DFT results

Within r²SCAN+rVV10, the etch step *InF3 + *O + HF(g) + HF(g) → *InF3-F + *O-H + HF(g) (HF splitting its H-F bond over InF3 and O, with a second HF as the proton's relay) on bixbyite-structure In₂O₃(111) after fluorination, 10.1 F·nm⁻² (at a site with one In that starts bonded to O at 2.09, O at 2.17, O at 2.29, F at 2.11, F at 2.16 and F at 2.24 Å, 1.78 nm² cell) (remark: the saddle covers only a later part of the step; the surface has many forms, and lower ones may exist) is found to have a In-F distance at the transition state (a bond that the reaction forms) of 2.23 Å, a F-H distance at the transition state (a bond that the reaction forms) of 1.48 Å, a O-H distance at the transition state (a bond that the reaction forms) of 1.83 Å, a F-H distance at the TS (shorter of the two bonds cleaved) of 0.96 Å, a F···H distance in the TS, longer of the two bonds that break of 0.97 Å and a lower bound on the magnitude of the TS imaginary frequency of 225 cm-1.